Tb(SH)3 (space group P63/m) was studied in HSE06 (remark: 4f moments left out), where its magnetic moment equals 0.0 μB per atom.
Within r²SCAN, hexagonal NaBa₂BiSe (space group P6₃/mmc, No. 194) is found to have a density of 5.31 g/cm³, an energy above competing phases of 77 meV/atom and a cohesive energy of 3.45 eV/atom.
orthorhombic SiOSe (space group Pnma, No. 62) was studied in rev-vdW-DF2, where its magnetic moment equals 0.0 μB per atom.
The (3 1 1) facet of orthorhombic W₄BeB₄ (space group Amm2, No. 38) was studied in r²SCAN, where its surface energy equals 2.7 J/m².
tetragonal SrLaPSe (space group P4/mmm, No. 123) was studied in HSE06, where its calculated band gap equals 0.7 eV.
Within r²SCAN, trigonal SrLa₂Al₂TiO₉ (space group P3c1, No. 158) is found to have a volume of 11 Å³ per atom.
orthorhombic In₂ONF (space group Ibca, No. 73) was studied in r2SCAN+rVV10, where its formation energy equals -1.4 eV per atom.
Within r²SCAN, NaBaScWO6 (space group F-43m) is found to have a volume of 13 Å³ per atom.